First-principles data

When BaBe$_{2}$As$_{2}$ in I4/mmm is calculated with EV93, the hole mass (harmonic mean over directions) is 0.178 m_e.
When Bi$_{2}$OSe$_{2}$ in Cmc2$_{1}$ is calculated with LDA, the hole mass (harmonic mean over directions) is 0.588 m_e.
We ran GLLB-SC on Sr$_{2}$PBr in I4$_{1}$/amd and found that its hole mass (harmonic mean over directions) is 1.005 m_e.
We ran r²SCAN on ordered Sr$_{0.5}$Ca$_{0.5}$S in R$\bar{3}$m and found that its hole mass (harmonic mean over directions) is 0.544 m_e.
When BeZnSi$_{2}$Sb$_{4}$ in I$\bar{4}$ is calculated with r2SCAN+SOC, the hole mass (harmonic mean over directions) is 0.137 m_e.
We ran rev-vdW-DF2 on SrCu$_{2}$SiS$_{3}$Se in P1 and found that its hole mass (harmonic mean over directions) is 1.296 m_e.
We ran SG4 on ordered PbSe$_{0.5}$S$_{1.5}$ in Pm and found that its hole mass (harmonic mean over directions) is 0.345 m_e and its highest zone-centre vibration of the computed cell is 476.6 cm⁻¹.
We ran EV93 on LiCaAs in P6$_{3}$/mmc and found that its hole mass (harmonic mean over directions) is 0.247 m_e.
We ran r2SCAN+D3(BJ) on MgCdZn2S4 in I-4 and found that its hole mass (harmonic mean over directions) is 0.472 m_e, its highest zone-centre vibration of the computed cell is 354.6 cm⁻¹ and its energy of mixing from CdZnS2 and MgZnS2 in the I-42d structure is 0.235 meV/atom.
When Li$_{2}$BaGeO$_{4}$ in I$\bar{4}$2m is calculated with TASK (remark: doubtful), the hole mass (harmonic mean over directions) is 1.248 m_e.
We ran GGA-PBEsol on CsSbSTe in R3m and found that its hole mass (harmonic mean over directions) is 0.513 m_e, its shear modulus (Hill average) is 17.54 GPa, its Young's modulus (Hill average) is 44.81 GPa, its elastic constant C11 is 56.13 GPa and its elastic constant C12 is 18.76 GPa.
When Hf$_{2}$N$_{2}$S in I4/mmm is calculated with WC, the hole mass (harmonic mean over directions) is 0.667 m_e.
We ran GGA-PBEsol on Ba$_{2}$In$_{2}$O$_{5}$ in P2$_{1}$/c (remark: doubtful) and found that its hole mass (harmonic mean over directions) is 2.392 m_e.
We ran GGA-PBEsol on NaHTe in P2$_{1}$/m (remark: doubtful) and found that its hole mass (harmonic mean over directions) is 0.589 m_e.
When CsAgTe in P$\bar{6}$m2 is calculated with LDA, the hole mass (harmonic mean over directions) is 0.256 m_e, the shear modulus (Hill average) is 17.68 GPa, the Young's modulus (Hill average) is 45.15 GPa, the elastic constant C11 is 79.80 GPa and the elastic constant C12 is 40.34 GPa.
When ordered Al$_{0.25}$In$_{0.75}$S$_{2}$ in Cm is calculated with r2SCAN+D3(BJ), the hole mass (harmonic mean over directions) is 0.811 m_e.
We ran r2SCAN+D3(BJ) on CaIn2O4 in P21/m and found that its hole mass (harmonic mean over directions) is 1.854 m_e.
When In$_{5}$GaAs$_{4}$Sb$_{2}$ in C222 is calculated with HSE06 (remark: doubtful: the gap is so narrow that the bands may be inverted), the hole mass (harmonic mean over directions) is 0.045 m_e.
When K$_{2}$SF$_{4}$Cl$_{2}$ in I4/m is calculated with mBEEF, the hole mass (harmonic mean over directions) is 1.428 m_e.
When CsRbKP in F-43m is calculated with LDA (VWN), the hole mass (harmonic mean over directions) is 0.831 m_e.
When CsNaIn$_{2}$O$_{2}$ in Cm is calculated with r²SCAN, the hole mass (harmonic mean over directions) is 2.370 m_e.
When Li$_{2}$BaGeSe$_{2}$S$_{2}$ in Fmm2 is calculated with AM05, the hole mass (harmonic mean over directions) is 0.842 m_e.
We ran r2SCAN+D3(BJ) on InGaSSe in Cm and found that its hole mass (harmonic mean over directions) is 0.265 m_e.
We ran LDA on Cd4SbAsI2 in I-4 and found that its hole mass (harmonic mean over directions) is 0.535 m_e and its energy of mixing from Cd2AsI and Cd2SbI in the I-42d structure is 1.334 meV/atom.